Simulation summary

## otherwise clean InP(110) surface, reaction CH3* + H* → CH4(g) (recombinative desorption) at two top atoms that face each other across a trough (In-CH3 and P-H), surface cell area 1.47 nm²
r²SCAN+rVV10 results
C-H distance at the transition state (a bond that the reaction forms): 1.56 Å
In-C distance at the transition state (a bond that the reaction breaks): 2.41 Å
P-H distance at the transition state (a bond that the reaction breaks): 1.66 Å
lower bound on the transition state's imaginary frequency: 1202 cm-1

## ZnF2 (110) with one ZnF2 unit added, reaction Zn(OCH3)2* → Zn(OCH3)2(g) at the added Zn atom (originally bonded to 5 F), surface unit cell of 1.65 nm²
r²SCAN+rVV10 results
remark: not checked against measurements
desorption energy of the etch product: 3.09 eV

## ordered Hf0.5Zr0.5O2 in Pc, complex of oxygen-site fluorine and hafnium-site scandium (F_O–Sc_Hf), polar orthorhombic phase, Hf and Zr in alternate (001) planes, charge +1, spin 1/2, on the O site with 2 Hf and 1 Zr at a mean 2.11 Å, about C1 symmetry, nucleus: Zr with 7 O at 2.09 to 2.24 Å, 2.16 Å from the atom with the most spin
DD-PBE0 on HSE06 geometries results
remark: a lower, rearranged state exists; the isotropic part lacks core polarization
axial ⁹¹Zr hyperfine coupling b (A∥ = a + 2b): 0.50 MHz

## monolayer In2SSe2 in the α-In2Se3 structure with atomic sequence Se–In–S–In–Se from bottom to top, in a form with sixfold metals and the middle anion off-centre, on its own relaxed lattice
DFT-r2SCAN results
remark: not checked against measurements
energy relative to the polar form: 71.66 meV per 5-atom cell

## AlN(10-10), with one OH on each top Al and one H on each top N, recoil ejection of Al(OH) from the surface, kick along the outward normal to the group Al(OH) as a whole, which has 3 Al-N bonds to the surface and whose Al lies 2.16 Å below the highest atom, 0.93 nm² cell at 0 K
r²SCAN+rVV10 on r²SCAN geometries results
remark: not checked against measurements
frozen-atom removal energy (to take neutral Al(OH) far away with every atom frozen): 10.04 eV

## a regular Si-Si bond near the interface of SiO2 on relaxed Si0.5Ge0.5(001), 0.5 Å into the Si0.5Ge0.5 from interface 1, at a site bonded to 1 Ge + 1 O + 2 Si
DFT-r2SCAN results
remark: one site in one model; shallow levels aren't counted
stable charge across the gap of Si0.5Ge0.5: 0.00 e

## NiSi2 in Fm-3m, randomly placed Pt atoms on Ni sites, 2.9 per 100 lattice sites, or 9% of the Ni sites
DFT-PBEsol results
root-mean-square displacement of the atoms from their lattice sites: 0.07 Å
largest principal strain against the perfect crystal at equal volume (in any cell, uncertain by up to 2 points): 0.6 %

## wurtzite GaN, complex of gallium-site germanium and gallium-site lithium (Ge_Ga–Li_Ga), μ_tot(q = 0) = 1 μB, μ_tot(q = -1) = 0 μB
DD-r²SCAN results
remark: such values missed their lab check
vertical emission energy if radiative (electron capture at charge 0): 1.76 eV
vertical photoionization energy (electron release from charge -1): 3.27 eV
vertical emission energy if radiative (hole capture at charge -1): 0.42 eV
vertical photoionization energy (hole release from charge 0): 1.93 eV

## hydroxylated alpha-Al2O3 (1-102) carrying 4.1 × 10¹⁴ terminal and 4.1 × 10¹⁴ bridging OH per cm², gain peak (mostly the O-H stretch of hydrogen-bonded OH bonded to three Al; the higher in wavenumber of 2 such) in the infrared difference spectrum (after less before, reacting groups only, field normal to the surface, 20 cm-1 line width) of the step O-H* + HfCl4 → O-HfCl3* + HCl, 1.2 nm² supercell
r²SCAN+rVV10 results
remark: such values missed their lab check in r2SCAN+rVV10; the product may have lower forms
harmonic wavenumber: 2768 cm-1

## β-Si3N4(0001) with Cl and NH coverages of 6.0 and 6.0 nm⁻², etch step (*N)SiCl3 + Cl2(g) → *NCl + SiCl4(g) (Cl2 breaking the last Si-N back bond; once the site has reacted with 2 HCl), 1.50 nm² supercell
transition-state theory on HSE06-D3(BJ)//r²SCAN+rVV10 with a ωB97M-V cluster correction results
remark: r2SCAN+rVV10 missed its lab check on barriers; a lower path may exist; includes the strain of a crowded layer
log10 of the rate of crossing the barrier in s⁻¹ (from the gas at 1 Torr, per free site, 25 °C): -42.0
log10 of the rate of crossing the barrier in s⁻¹ (from the gas at 1 Torr, per free site, 250 °C): -23.0
log10 of the rate of crossing the barrier in s⁻¹ (from the gas at 1 Torr, per free site, 600 °C): -12.7
log10 of the rate constant of crossing the barrier in s⁻¹ (from the adsorbed state, 25 °C): -35.8
log10 of the rate constant of crossing the barrier in s⁻¹ (from the adsorbed state, 250 °C): -15.5

## amorphous 1:1:4 indium-gallium-zinc oxide, Zn atom (with a share of the trapped electrons; neighbours O at 1.96 and 1.97 Å; nearest metal Zn at 2.42 Å; 1.66 Å from the defect) at an O vacancy with one H 4.2 Å away (charge -1; as H on metal; the missing O was bonded to 4 Zn; the metals nearest to the vacant site are Zn at 1.5 Å, Zn at 1.7 Å, In at 2.1 Å, Zn at 2.7 Å and Zn at 3.3 Å)
LAK on r²SCAN geometries results
remark: such values missed their lab check; a learned potential made the glass; it may ionize in a larger cell; metals trap two of the electrons, and in HSE06 such forms are almost never as stable as charge +1
quadrupole coupling C_Q of ⁶⁷Zn: 38.8 MHz
field-gradient asymmetry η: 0.33

## hydroxylated α-cristobalite SiO2(101) (single silanols, 4.9 OH/nm²), reaction O-Si(SiCl3)Cl2* + H2O + NH3 → O-Si(SiCl3)Cl(OH)* + NH3·HCl (co-reactant's ligand exchange; following O-H* + Si2Cl6 → O-Si(SiCl3)Cl2* + HCl; the grafted Si is bonded to one O of the surface; SiCl3 = trichlorosilyl), 1.63 nm² surface cell
r²SCAN+rVV10 results
zero-point correction to the activation barrier (from the adsorbed state): -0.01 eV
zero-point correction to the transition-state energy (relative to the separated reactants): 0.18 eV
zero-point correction to the co-adsorption energy of both molecules before reaction: 0.19 eV

## O dangling bond (backed by three Hf) with F in place of the O near the interface of amorphous HfO2 on monolayer WS2, in the amorphous HfO2, 1.9 Å away from interface 1
r²SCAN+rVV10 results
remark: one site in one model; shallow levels aren't counted
stable charge across the gap of monolayer WS2: 0.00 e

## the second transition state in the aqueous cleavage of the Si-N bond of Si(NH2)3-NH2 (a cluster model of silicon nitride) by acid hydrolysis with H3O⁺, 6 further explicit waters, etchant at 1 mol/L, associative path; at this point: H transfer
B3LYP-D4/C-PCM results
Si-N distance (bond to the leaving group): 2.045 Å
magnitude of the imaginary frequency: 335 cm-1

## low-density a-InGaZnO4 model with ρ = 5.24 g·cm⁻³, Zn atom (bonded to 4 O and 1 H; to 4 O without the defect; 1.94 Å from the defect) at an O vacancy with one H 3.1 Å away (charge -1; as H on metal; the missing O was bonded to 1 In, 2 Ga and 1 Zn; the metals nearest to the vacant site are Zn at 1.6 Å, In at 2.0 Å, Ga at 2.3 Å, In at 3.2 Å and Ga at 3.4 Å)
HSE06 on r²SCAN geometries results
remark: such values missed their lab check; a learned potential made the glass; it may ionize in a larger cell; metals trap two of the electrons, and in HSE06 such forms are almost never as stable as charge +1
quadrupole coupling C_Q of ⁶⁷Zn: 39.5 MHz

## aqueous cleavage of the Ge-Si bond of Ge(OH)-Si at a corner of a ten-atom cage cut from silicon and capped with H, as on a (111) face, with Si elsewhere (a cluster model of SiGe) by OH⁻, plus 3 explicit H2O, etchant conc. 1 M, proceeding associatively
PBE0-D3(BJ)/SMD//B3LYP-D4 results
remark: this method missed its lab check
Gibbs energy of the reactant complex relative to the separated reactants (25 °C): 2.0 kJ/mol
Gibbs energy of the first transition state relative to the separated reactants (Ge-O forms, 25 °C): 65.0 kJ/mol
Gibbs energy of the first intermediate relative to the separated reactants (adduct, 25 °C): 58.8 kJ/mol
Gibbs energy of the second intermediate relative to the separated reactants (with the bond broken and a new group on the center, 25 °C): 70.2 kJ/mol
Gibbs energy of the third transition state relative to the separated reactants (H transfer, 25 °C): 95.9 kJ/mol
Gibbs energy of the product complex relative to the separated reactants (25 °C): 24.2 kJ/mol